Formula, Symmetry, System, expt., Method, Remark, Calculated band gap [eV]
InAl5As5Sb, Cm, +0.8% uniaxial strain along [010], -, WC, -, 0.9
ZnI2, R-3m, -, ZnI2 (I41/acd): band gap 4.75 eV, LDA, -, 1.6
Fe₂Ga₂O₅, P-3m1, ferromagnetic, -, HSE, -, 0.0
6H-ZnS, -, "+2% equibiaxial strain in (10-10), other strain components zero", "unstrained ZnS (6H, P63mc): band gap 3.84 eV", GGA-PBEsol, -, 1.9
Y₂CuAgSe₄, Pm, ε_biax = -2.4% in the (001) plane, -, HSE, -, 2.2
CrNi₅C₂N₂, Cm, at 6 GPa, -, MS-B86bl, -, 0.0
BaSb₃, P2₁/c, "-3.6% equibiaxial strain in (001), other strain components zero", -, HSE, -, 0.7
ZrSn₃O₈, Cm, -, -, GGA-PBEsol, -, 2.0
Ga2GeO5, Pnnm, at 10 GPa, -, r²SCAN, -, 3.5
MgSnCSe, C2, -, -, HSE06@PBE, -, 0.9
Mg₃Sn₃Se₂Te₄, C2/m, under uniaxial strain of +1% in the [001] direction, -, revTPSS, doubtful: the gap is so narrow that the bands may be crossed or inverted, 0.1
BeCd₆Te₇, R3, -, -, GW (G₀W₀@r2SCAN), -, 2.0
Zn3HgS2Se2, R3m, -, -, HSE, -, 1.7
Ca₄N₂Se, Cmcm, at 5 GPa, -, r²SCAN, -, 1.2
Cs₂AuBi, Cmcm, ε_biax = -1.5% in the (100) plane, -, M11, -, 5.2
CuInOTe, P4/nmm, -, -, HSE, -, 0.0
TlMnF₃, Pm-3m, "+2% strain along the [001] axis, no transverse cell relaxation", -, B3PW91, -, 4.5
LaBiAl2O6, P-3m1, -, -, r²SCAN, -, 2.6
FeB-type TiSi, Pnma, +2.25% shear strain between [001] and [010], "unstrained TiSi (Pnma): band gap 0 eV (metallic, no gap)", GGA-PBEsol, -, 0.0
Ge₉C, I-4, -, -, HSE, -, 1.2
Na2NiCrF7, Imma, -1% biaxial strain in the (001) plane, -, r²SCAN, -, 3.0
In4N3P, Cm, -, -, N12, -, 0.0
Cd₂SeTe, -, 2D sheet, -, HSE, -, 0.0
NaRhS₂, R-3m, -, -, HSE, -, 2.0
Mg₄Zn₂S₃Te₃, P3m1, at 3 GPa, -, SOGGA, -, 1.4
C₆H₃I₃, C2/c, -, -, r2SCAN+D3(BJ)+SOC, -, 2.3
Pb₃ZnSe₄, R-3m, -, -, HSE, -, 0.5
MnRh₅Ag₂, I4/mmm, -, -, HSE, not the ground state, 0.0
Ni3Au2AgSn2, Amm2, -, -, GGA-PBEsol, -, 0.0
wurtzite CdSe, P6₃mc, -, "band gap 1.73 eV (wurtzite, at Γ)", LDA, -, 0.3
Mo2Re2S3Te5, P3m1, -, -, HSE03, -, 0.0
TlYbSe₂, P6₃/mmc, -, -, ωB97X, 4f levels left out, 5.2